{"formula": "NiI⁺ formation from gas-phase NiHI (e⁻ + NiHI → NiI⁺ + H + 2e⁻)", "xc": "PBE0-D3(BJ)//ωB97X-D3(BJ)", "remark": "not checked against measurements; a ground state's spin is unsure", "thermochemical threshold at 0 K [eV]": 10.60}
{"formula": "the reaction CH3CHCH2* → CH3CHCH* + H* on Co(0001)", "xc": "optB88-vdW//rev-vdW-DF2", "remark": "not checked against measurements", "reaction energy relative to isolated adsorbed species, without coadsorbate interactions [eV]": 0.03}
{"formula": "gas-phase reaction VOCl3 → VOCl2 + Cl", "xc": "r²SCAN-D4//PBE0-D3(BJ)", "reaction enthalpy for bond cleavage at 298 K [kJ mol⁻¹]": 357.8}
{"formula": "α-cristobalite SiO2(101) surface with 4.9 single silanol groups per nm²", "case": "surface O atom (bonded to H and Si, and to Si of the adsorbate; donating an H bond to O; level with the adsorbate-free surface's top heavy atom) beside intact adsorbed SiCl2, coverage 0.61 × 10¹⁴ cm⁻²", "xc": "HSE06 ΔSCF on r²SCAN+rVV10 geometries", "remark": "its lab check passed, but had no case like this; at best metastable, as a reacted form is lower", "O 1s binding energy (referenced to the vacuum level of the adsorbate-free surface, calibrated to one measured line) [eV]": 539.52, "XPS chemical shift of O 1s from the substrate component [eV]": 1.56}
{"formula": "isolated neutral Sr–Sn diatomic system", "case": "lowest unrestricted SCF solution located", "xc": "scalar-relativistic Hartree-Fock", "remark": "unlike r2SCAN's", "excess of α over β electrons at an interatomic distance of 0.45 Å": 6, "excess of α over β electrons at an interatomic distance of 0.5 Å": 6, "excess of α over β electrons at an interatomic distance of 2 Å": 2}
{"formula": "wurtzite AlN with Ca on 25% of the cation sites and Ta on 12.5% of the cation sites", "case": "stress-free, one quasi-random Al30Ca12Ta6N48 cell, single domain", "xc": "DFT-HSE06", "remark": "not checked against measurements", "e33 piezoelectric coefficient [C/m2]": 1.82, "e31 piezoelectric coefficient [C/m2]": -0.38, "e15 piezoelectric coefficient [C/m2]": -0.28, "piezoelectric modulus e31,f of a laterally clamped film [C/m2]": -1.74}
{"formula": "layered hexagonal GaN co-doped with 4.17 cat% Mg and 4.17 cat% Hf, held flat", "case": "zero pressure, one Ga44Mg2Hf2N48 SQS", "xc": "DFT (LDA)", "remark": "the same calculation in HSE06 missed its lab check", "computed VBM–CBM gap (counting any defect levels) [eV]": 1.63}
{"formula": "the gas-phase dissociative ionization e⁻ + VOCl2 → VOCl + Cl⁺ + 2 e⁻", "xc": "r²SCAN-D4//ωB97X-D3(BJ)", "remark": "not checked against measurements", "thermochemical threshold at 0 K [eV]": 17.55}
{"formula": "amorphous In-Ga mixed oxide with a molar In-to-Ga ratio of 3:1", "case": "In atom (bonded to 6 O at 2.03 to 2.59 Å), quenched sample no. 3, free of defects", "xc": "DFT-r2SCAN", "remark": "such values missed their lab check, which had only other elements; a learned potential made the glass", "¹¹⁵In quadrupolar coupling constant C_Q [MHz]": -348, "electric field gradient asymmetry parameter": 0.48}
{"formula": "reaction Ti(N(CH3)2)3(Cp)* → Ti(N(CH3)2)2(Cp)* + N(CH3)2* on Si-terminated C49-TiSi2(021) (axes a < c < b)", "xc": "rev-vdW-DF2", "Ti-N bond length in the transition state (breaking bond) [Å]": 3.08, "rigid-slab imaginary frequency at the first-order saddle point, given as a positive number [cm⁻¹]": 45, "transition-state net Bader charge of the adsorbate [e]": -0.68, "ZPE(TS) − ZPE(reactant state) [eV]": 0.05}
{"formula": "dissociative attachment of a free electron to TaCl4I (gas phase, products TaCl4⁻ and I)", "xc": "PBE0-D3(BJ)//ωB97X-D3(BJ)", "remark": "not checked against measurements; includes a large, rough spin-orbit shift; a ground state's spin is unsure", "thermochemical threshold at 0 K [eV]": 0.42}
{"formula": "gaseous 1,4-C6H4F2⁺", "case": "doublet, cation of: 1,4-difluorobenzene", "xc": "ωB97X-D3(BJ)", "C-F bond distance [Å]": 1.296, "shortest carbon–carbon bond length [Å]": 1.359, "greatest internuclear distance between two C atoms bonded to each other [Å]": 1.421, "C-H bond distance [Å]": 1.084}